Simulation summary

[rev-vdW-DF2] tungsten mononitride [P63mc, no. 186]: density of states within about 0.4 eV of the Fermi level = 0.681 states/eV per atom
[DFT-LDA] AlAsB2Ga3Sb5 [Cm, no. 8]: formation energy = 0.14 eV per atom
[DFT (r2SCAN)] TaW(0 1 0) slab [P2/m, no. 10], 6.8 Å thick film: density of states within about 0.2 eV of the Fermi level = 0.918 states/eV per atom
[DFT (PBEsol)] ordered In0.5Al0.5P0.75As0.25 [Pmm2, no. 25]: computed band gap = 1.15 eV
[DFT (PBEsol)] KNaTiO3 [C2/c], neutral Na vacancy, 36-atom cell: mean outward shift of the defect site's first shell of neighbours = 0.064 Å, largest shift of a host atom = 0.262 Å
[PET-OMat-S (machine-learned potential)] zinc-blende gallium phosphide [F-43m, no. 216], neutral Va_P defect, 32-atom simulation cell, Ga-rich chemical potentials: formation energy = 2.33 eV
[DFT (r2SCAN)] ordered Sn0.2Si0.3Ge0.5 [C2, no. 5], C_Ge defect (site 2 of 3), 20% C-doped: lattice constant a = 12.44 Å, lattice constant b = 5.549 Å, lattice constant c = 8.661 Å, mean distance from the doped site to its 4 nearest neighbours = 2.086 Å, change in volume per atom = -11.96 %
[DFT (PBE)] KLaNb2O6 [P4/mmm, no. 123]: density of states within about 0.4 eV of the Fermi level = 0.314 states/eV per atom